First-principles data

At the r²SCAN on HSE06 geometries level, Fe at the Ga position in GaN (charge 0, spin 5/2, about C3v symmetry, nucleus: Ga with 4 N at 1.95 to 1.96 Å, 5.19 Å from the atom with the most spin) (remark: the isotropic part lacks core polarization; in a test radical the isotropic part was over 25% off the all-electron value) shows a Fermi contact term for ⁶⁹Ga of -0.82 MHz and a b(⁶⁹Ga) (axial hf term, A∥ = a + 2b) of 0.13 MHz.